At the r2SCAN+rVV10 level, a full inhibitor layer of benzotriazole (bound by benzotriazole → C6H5N3*) on clean ruthenium (0001) surface (grafting density 1.9 molecules/nm², 1.57 nm² simulation cell) shows a mean d_C-Ru at the adsorbate-surface interface of 2.31 Å, a mean d_N-Ru at the adsorbate-surface interface of 2.07 Å, a mean Bader charge of the largest adsorbed fragment of a molecule of -1.53 e and an inhibitor-induced change in the dipole moment of the cell, relative to the uninhibited surface, positive if its positive end points away from the surface of 1.16 e Å.